We ran PBEsol on LaSH (P-6m2, #187) and found that its bulk modulus is 87 GPa.